diamond cubic Si, substitutional Ni dopant (Ni_Si), charge -2, spin 1, about C3v symmetry, nucleus: Si with 4 Si at 2.36 to 2.37 Å, 3.8 Å from the atom with the most spin, mean of 6 alike / r2SCAN on HSE06 geometries / Voronoi atomic spin population ρ: 0.036 electrons
4H-SiC, P–H defect pair (P_C–H_i), 4H polytype, charge +1, spin 1/2, on the hexagonal site of C, about Cs symmetry, nucleus: P with 1 H at 1.72 Å and 4 Si at 2.15 to 2.18 Å, part of the defect, 1.72 Å from the atom with the most spin / r2SCAN on HSE06 geometries (remark: this charge is never the stable one) / Voronoi atomic spin population ρ: 0.102 electrons
monoclinic HfO2 in #14, F incorporated on the O sublattice (F_O), charge 0, spin 1/2, on the O site with 3 Hf at a mean 2.08 Å, about C1 symmetry, nucleus: Hf with 7 O at 2.06 to 2.28 Å, 3.27 Å from the atom with the most spin / r2SCAN on HSE06 geometries / Voronoi atomic spin population ρ: 0.082 electrons